{"formula": "imidazole adsorbed on amorphous Al2O3 with 7.2 OH per nm²", "case": "molecular adsorbate, areal density 0.90 nm⁻²", "xc": "RPBE-D3//r²SCAN+rVV10", "remark": "not checked against measurements; one small patch, and a learned potential made the glass; the surface is metastable, as it has a lower form", "adsorption energy (negative if bound) [eV]": -1.43}
{"formula": "bare m-ZrO2(-111) with adsorbed MoO2Cl2", "case": "molecular adsorbate, areal density 0.75 nm⁻²", "xc": "RPA+rSE@PBEsol//r²SCAN+rVV10", "remark": "not checked against measurements; at best metastable, as a reacted form is lower in r2SCAN+rVV10", "adsorption energy (negative if bound) [eV]": -3.13}
{"formula": "H2 adsorbed on β-Si3N4(0001) with 6.0 F and 6.0 NH per nm²", "case": "coverage 0.67 per nm², intact", "xc": "ωB97M-V//r²SCAN+rVV10", "remark": "not checked against measurements", "adsorption energy (negative if bound) [eV]": -0.09}
{"formula": "Ru(cod)(CO)3 adsorbed on Ru(0001)", "case": "cod: 1,5-cyclooctadiene", "xc": "RPBE//rev-vdW-DF2", "remark": "the same calculation in rev-vdW-DF2 missed its lab check; a ligand is bound by another atom than usual", "adsorption energy (negative if bound) [eV]": -1.34, "formation energy (against Ru(s), CH4(g), H2O(g) and H2(g)) [eV]": 14.11}
{"formula": "NO adsorbed on Mo(110) precovered with 10.7 O per nm²", "case": "1.12 nm² cell", "xc": "RPBE//rev-vdW-DF2", "remark": "the same calculation in rev-vdW-DF2 missed its lab check on clean surfaces; the layer rearranges into a higher form than its reference, and a lower one may exist; the layer has a lower arrangement that the search missed", "adsorption energy (negative if bound) [eV]": -2.18, "change in adsorption energy from the clean surface (positive if weaker) [eV]": 0.79}
{"formula": "SiMeCl3 adsorbed on bare C54-TiSi2(001)", "case": "molecular adsorbate, areal density 0.64 nm⁻²", "xc": "optB88-vdW", "remark": "not checked against measurements; the thin slab distorts; the surface is metastable, as it has a lower form; at best metastable, as a reacted form is lower in r2SCAN+rVV10", "adsorption energy (negative if bound) [eV]": -0.87}
{"formula": "SiCl4 on Si(100)-(2×1) where every dimer carries one NH2 on one atom and one H on the other, the NH2 always on the same side of the row", "case": "molecular adsorbate, areal density 0.85 nm⁻²", "xc": "HSE06-D3//r²SCAN+rVV10", "remark": "not checked against measurements", "adsorption energy (negative if bound) [eV]": -0.56}
{"formula": "AlMe3 adsorbed on α-cristobalite SiO2(101) with 4.9 OCH3 per nm²", "case": "coverage 0.61 per nm², intact", "xc": "ωB97M-V//r²SCAN+rVV10", "remark": "not checked against measurements; counts from the monomer, though the vapour can be largely dimers; at best metastable, as a reacted form is lower in r2SCAN+rVV10", "adsorption energy (negative if bound) [eV]": -1.09}
{"formula": "HF adsorbed on 4H-SiC(0001) with monolayer OH termination of the top Si atoms", "case": "molecular adsorbate, areal density 1.02 nm⁻²", "xc": "rev-vdW-DF2//r²SCAN+rVV10", "remark": "not checked against measurements; an idealized termination", "adsorption energy (negative if bound) [eV]": -0.48}
{"formula": "AlMe3 adsorbed on aminated monoclinic HfO2(001), with 3.8 bridging NH2 and 3.8 bridging OH per nm²", "case": "molecular adsorbate, areal density 0.95 nm⁻²", "xc": "ωB97M-V//r²SCAN+rVV10", "remark": "not checked against measurements; counts from the monomer, though the vapour can be largely dimers; the surface is metastable, as it has a lower form", "adsorption energy (negative if bound) [eV]": -1.66}
{"formula": "Ir(acac)(CO)2 adsorbed on Ir(111) precovered with 2.5 acac per nm²", "case": "1.61 nm² cell, acac: acetylacetonate", "xc": "RPBE//rev-vdW-DF2", "remark": "the same calculation in rev-vdW-DF2 missed its lab check on clean surfaces", "adsorption energy (negative if bound) [eV]": 1.49, "change in adsorption energy from the clean surface (positive if weaker) [eV]": 2.45}
{"formula": "Ru(tmm)(CO)3 adsorbed on Al-terminated RuAl(100)", "case": "tmm: trimethylenemethane", "xc": "rev-vdW-DF2", "remark": "this method missed its lab check", "adsorption energy (negative if bound) [eV]": -1.53, "formation energy (against Ru(s), CH4(g), H2O(g) and H2(g)) [eV]": 8.74}
{"formula": "adsorbed CO on bare Co(0001)", "case": "molecular adsorbate, areal density 1.19 nm⁻²", "xc": "rev-vdW-DF2", "remark": "the same calculation in r2SCAN+rVV10 missed its lab check", "adsorption energy (negative if bound) [eV]": -1.78}
{"formula": "pyrrole adsorbed on hydroxylated anatase TiO2(001), with 4.7 terminal OH per nm²", "case": "molecular adsorbate, areal density 0.78 nm⁻²", "xc": "RPBE-D3//r²SCAN+rVV10", "remark": "not checked against measurements; the real surface's reconstruction is left out", "adsorption energy (negative if bound) [eV]": -0.60}
{"formula": "Al(iPrAMD)Cl2 adsorbate on (110)-oriented CoAl with a mixed Al–Co outermost layer", "case": "iPr-amd: N,N'-diisopropylacetamidinate", "xc": "r²SCAN+rVV10//rev-vdW-DF2", "remark": "the same calculation in rev-vdW-DF2 missed its lab check; the program warned about an electronic state; the slab's lower magnetic state isn't used", "adsorption energy (negative if bound) [eV]": -1.95, "formation energy (against Al(s), CH4(g), NH3(g), HCl(g) and H2(g)) [eV]": 1.81}
{"formula": "Si2H6/(2×1)-O/W(110) with half a monolayer of threefold-site O", "case": "molecular adsorbate, areal density 0.88 nm⁻²", "xc": "rev-vdW-DF2", "remark": "not checked against measurements; at best metastable, as a reacted form is lower in r2SCAN+rVV10", "adsorption energy (negative if bound) [eV]": -0.52}